First-principles data

Compound, Symmetry, System, Method, Remark, Net spin moment of the cell [μB], Largest spin moment on one atom [μB]
RbNaMg2Bi2, P4mm, "Li substituting for Mg, 1 in 8", WC, doubtful, 0.285, 0.061
AgScSe4Sn2, "P2/m, No. 10", "point defect Mn_Ag, 1 in 4", r2SCAN, "doubtful: the moment doesn't fit the electron count, so bands are partly filled on this k-mesh", 5.028, 4.510